rutile tin dioxide (space group P42/mnm), substitutional Ru impurity at the Sn site, net magnetization 3 μB (q = +1), 2 μB (q = 0) by HSE06 + one-dimensional multiphonon theory (remark: other routes probably dominate; such values missed their lab check badly, and real capture can be far faster) -> σn (direct multiphonon, 300 K, q = +1) 1.2e-17 cm², σn (direct multiphonon, 150 K, q = +1) 1.1e-17 cm², σn (direct multiphonon, 450 K, q = +1) 1.9e-17 cm², electron trapping coefficient at 300 K via direct multiphonon emission, trap charge state +1 prior to capture 3e-10 cm³/s, thermal activation energy of σn near 300 K, electron capture at q = +1 0.02 eV
sapphire (alumina), substitutional Nb impurity at the Al site, net magnetization 2 μB (q = 0), 3 μB (q = -1) by r²SCAN + one-dimensional multiphonon theory with HSE06 coupling (remark: such values missed their lab check badly, and real capture can be far faster) -> σn (direct multiphonon, 300 K, q = 0) 2.3e-16 cm²
rutile germanium dioxide (space group P42/mnm), substitutional Hg impurity at the Ge site, net magnetization 2 μB (q = 0), 1 μB (q = -1) by HISS + one-dimensional multiphonon theory with HSE06 coupling (remark: from an extrapolated curve; such values missed their lab check badly, and real capture can be far faster) -> σn (direct multiphonon, 300 K, q = 0) 3.9e-24 cm²
bixbyite indium oxide, substitutional Te impurity at the O site, total magnetization (μB): 1 for q = +3, 0 for q = +2, metastable minimum for q = +3 by DD-r²SCAN + one-dimensional multiphonon theory with HSE06 coupling (remark: it has rearranged away from the named sites; one charge is never the lowest (negative U); one vibration describes it poorly; other routes probably dominate; such values missed their lab check badly, and real capture can be far faster) -> σn (direct multiphonon, 300 K, q = +3) 3.5e-20 cm²
silicon-I, complex of a substitutional Al dopant and a substitutional Te dopant, net magnetization 0 μB (q = +1), 1 μB (q = 0) by HSE06 + one-dimensional multiphonon theory (remark: depends on the cell's size; other routes probably dominate; near or past the s-wave limit, so it only shows fast capture; such values missed their lab check badly, and real capture can be far faster) -> σn (direct multiphonon, 300 K, q = +1) 2.8e-13 cm², σn (direct multiphonon, 150 K, q = +1) 3.5e-13 cm², σn (direct multiphonon, 450 K, q = +1) 2.5e-13 cm², electron trapping coefficient at 300 K via direct multiphonon emission, trap charge state +1 prior to capture 5.8e-06 cm³/s, thermal activation energy of σn near 300 K, electron capture at q = +1 -0.01 eV
monoclinic HfO2 (space group P21/c), Ba on Hf's site next to F on O's site, on the O site with 3 Hf neighbours at a mean 2.08 Å, net spin 1 μB at charge -2 and 0 μB at charge -3 by HSE06 + one-dimensional multiphonon theory (remark: it has rearranged away from the named sites; one charge is never the lowest (negative U); such values missed their lab check badly, and real capture can be far faster) -> σn (direct multiphonon, 300 K, q = -2) 3.1e-20 cm², σn (direct multiphonon, 150 K, q = -2) 3.1e-22 cm², σn (direct multiphonon, 450 K, q = -2) 2.8e-19 cm², electron trapping coefficient at 300 K via direct multiphonon emission, trap charge state -2 prior to capture 2.9e-13 cm³/s, thermal activation energy of σn near 300 K, electron capture at q = -2 0.16 eV
B4 zinc oxide, substitutional Cr impurity at the Zn site, net magnetization 2 μB (q = +2), 3 μB (q = +1) by HISS + one-dimensional multiphonon theory with HSE06 coupling (remark: from an extrapolated curve; other routes probably dominate; such values missed their lab check badly, and real capture can be far faster) -> σn (direct multiphonon, 300 K, q = +2) 1.9e-16 cm²
2H-aluminum nitride, complex of a substitutional Sc impurity at the Al site and the H interstitial, net magnetization 1 μB (q = 0), 0 μB (q = -1) by DD-r²SCAN + one-dimensional multiphonon theory with HSE06 coupling (remark: one charge is never the lowest (negative U); other routes probably dominate; such values missed their lab check badly, and real capture can be far faster) -> direct multiphonon hole capture cross-section at 300 K, charge state -1 1.5e-19 cm²